{"formula": "Y12RuGe8Si3", "sg": "Amm2", "xc": "DFT (r2SCAN)", "formation enthalpy [eV per atom]": -0.90}
{"formula": "chalcostibite CuSbS2", "measured": "formation enthalpy = -119 kJ/mol (298 K, EMF)", "xc": "rev-vdW-DF2", "formation enthalpy [eV per atom]": -0.30}
{"formula": "BaGdB3C3F", "sg": "Cmce", "xc": "DFT (r2SCAN)", "formation enthalpy [eV per atom]": -1.08}
{"formula": "MgAl3SnN5", "sg": "I-4", "xc": "DFT (r2SCAN)", "formation enthalpy [eV per atom]": -1.10}
{"formula": "Be3WN4", "sg": "Pmn21", "xc": "DFT (r2SCAN)", "formation enthalpy [eV per atom]": -0.98}
{"formula": "Na2Zn7Sn2As8", "sg": "P-4m2", "xc": "r2SCANh", "formation enthalpy [eV per atom]": -0.35}
{"formula": "LiCuSiS3", "sg": "P21", "xc": "r2SCAN+rVV10", "formation enthalpy [eV per atom]": -0.87}
{"formula": "Pt5Si3", "sg": "Pbam", "xc": "DFT (r2SCAN)", "formation enthalpy [eV per atom]": -0.55}
{"formula": "CaGdTl2", "sg": "P4/mmm", "xc": "DFT (r2SCAN)", "formation enthalpy [eV per atom]": -0.49}
{"formula": "Dy3Pt7Ge4", "sg": "C2/m", "xc": "DFT (r2SCAN)", "formation enthalpy [eV per atom]": -1.02}
{"formula": "TlCu2SiSe4", "sg": "I-42m", "xc": "r2SCAN+rVV10", "formation enthalpy [eV per atom]": -0.34}
{"formula": "WB3", "sg": "P-3m1", "xc": "DFT (r2SCAN)", "formation enthalpy [eV per atom]": -0.29}
{"formula": "Au3Zn", "sg": "I4/mmm", "xc": "DFT (r2SCAN)", "formation enthalpy [eV per atom]": -0.13}
{"formula": "Ni2Pd4Pt3", "sg": "I4/mmm", "xc": "DFT (r2SCAN)", "formation enthalpy [eV per atom]": -0.08}
{"formula": "LaGdO3", "sg": "P3m1", "xc": "DFT (r2SCAN)", "formation enthalpy [eV per atom]": -3.69}
{"formula": "Ta2Re5GeB2", "sg": "P4/mbm", "xc": "DFT (r2SCAN)", "formation enthalpy [eV per atom]": -0.28}
{"formula": "FeTi6GeO16", "sg": "Pmmn", "xc": "r2SCAN+U", "formation enthalpy [eV per atom]": -2.85}
{"formula": "RaIrGa4", "sg": "Pmma", "xc": "DFT (PBEsol)", "formation enthalpy [eV per atom]": -0.42}
{"formula": "La3ThV4O12", "sg": "Pm", "xc": "DFT (r2SCAN)", "formation enthalpy [eV per atom]": -3.30}
{"formula": "TlTaNb12O33", "sg": "Pmmm", "xc": "DFT (r2SCAN)", "formation enthalpy [eV per atom]": -2.82}
{"formula": "Ca2Pt", "sg": "I4/mcm", "xc": "r2SCAN+rVV10", "formation enthalpy [eV per atom]": -0.72}
{"formula": "La2Ru", "sg": "P42/mnm", "xc": "DFT (r2SCAN)", "formation enthalpy [eV per atom]": -0.28}
{"formula": "PbY2Te4", "sg": "R-3m", "xc": "r2SCAN+rVV10", "formation enthalpy [eV per atom]": -1.28}
{"formula": "Bi2Cr5O18", "sg": "C2", "xc": "r2SCAN+rVV10", "formation enthalpy [eV per atom]": -1.67}
{"formula": "NdCoSiF", "sg": "P4/nmm", "xc": "DFT (r2SCAN)", "formation enthalpy [eV per atom]": -1.89}
{"formula": "NbNF", "sg": "P4/mmm", "xc": "r2SCAN+rVV10", "formation enthalpy [eV per atom]": -2.10}
{"formula": "PaCo2Ga", "sg": "Fm-3m", "xc": "DFT (r2SCAN)", "formation enthalpy [eV per atom]": -0.25}
{"formula": "Sr10As2S7", "sg": "P21/c", "xc": "DFT (r2SCAN)", "formation enthalpy [eV per atom]": -2.15}
{"formula": "SrSiO3", "sg": "P-1", "measured": "SrSiO3 (C2/c): formation enthalpy = -1633.9 kJ/mol (298 K)", "xc": "DFT (r2SCAN)", "formation enthalpy [eV per atom]": -3.23}
{"formula": "Ba2Be2HfO6", "sg": "C2/m", "xc": "DFT (r2SCAN)", "formation enthalpy [eV per atom]": -3.23}
{"formula": "LiTi2N3", "sg": "Immm", "xc": "DFT (PBEsol)", "formation enthalpy [eV per atom]": -1.53}
{"formula": "Ge24N31H", "sg": "R3m", "xc": "DFT (r2SCAN)", "formation enthalpy [eV per atom]": 0.00}